Calculated properties

r2SCAN predicts that Pb5SiSn2 [R3m] has a heat of formation of 0.2 eV per atom.
PBEsol predicts that HfO8Ti2Zr [Pmm2] has a heat of formation of -3.2 eV per atom.
r²SCAN+rVV10 gives As2In5P2Sb [I-4m2] (remark: doubtful: it includes the strain energy of another functional's geometry) a heat of formation of -0.3 eV per atom.
rev-vdW-DF2 predicts that Mo4Se4Te6Ti [P3m1] has a heat of formation of -0.3 eV per atom.
LDA predicts that ZnSnO2 [P4/nmm] (remark: doubtful: it includes the strain energy of another functional's geometry) has a heat of formation of -1.3 eV per atom.
r²SCAN+D3(BJ) predicts that Ag5CuSn2 [Pmm2] (remark: doubtful: it includes the strain energy of another functional's geometry) has a heat of formation of 0.0 eV per atom.
r²SCAN+rVV10 gives C3GePb4 [P-43m] (remark: doubtful: it includes the strain energy of another functional's geometry) a heat of formation of 1.3 eV per atom.
PET-OMat-S (machine-learned potential) predicts that Co2Hg9K [P6/mmm] has a heat of formation of 0.1 eV per atom.
PBE gives Cd3O14Pb3Sb2W [P321] a heat of formation of -1.3 eV per atom.
Experiment gives AsInO4 (phase not stated) a formation enthalpy of -233.8 kcal/mol (298 K). vdW-DF-cx gives AsInO4 [P3_121] (remark: doubtful: it includes the strain energy of another functional's geometry) a heat of formation of -1.2 eV per atom.
r2SCAN predicts that AuHf [Pm-3m] has a heat of formation of -0.4 eV per atom.
MACE-MPA-0 (machine-learned potential) predicts that HfGeO4 [Pmmm] has a heat of formation of -2.7 eV per atom.
PET-OMAD-S (machine-learned potential) predicts that HgSn3 [P6_3/mmc] has a heat of formation of 0.0 eV per atom.
LDA gives AlGaN2 [Pmma] (remark: doubtful: it includes the strain energy of another functional's geometry) a heat of formation of -0.7 eV per atom.
PET-OMat-S (machine-learned potential) gives Mo3ReS4Se4 [P-6m2] (remark: doubtful: it includes the strain energy of another functional's geometry) a heat of formation of -0.6 eV per atom.
PBEsol predicts that Rb2Co3S4 [Fmmm] has a heat of formation of -0.7 eV per atom.